DFT results

W<sub>2</sub>PbO<sub>2</sub>Cl<sub>6</sub> (#71) was studied in r²SCAN+rVV10, where its computed band gap equals 0.00 eV.
PbAu<sub>3</sub>AcRa (#156) (wavelength: 633, thickness: 10) was studied in r²SCAN, from the optical spectrum, where its plasma energy of the free electrons equals 2.56 eV.
Within r²SCAN+rVV10, SrLiBr<sub>3</sub> (#63) is found to have a density of 4.23 g/cm³ and a cohesive energy of 3.75 eV/atom.
Within r2SCAN meta-GGA, Al<sub>2</sub>MgP<sub>2</sub> (#194) is found to have a formation energy of -0.57 eV per atom.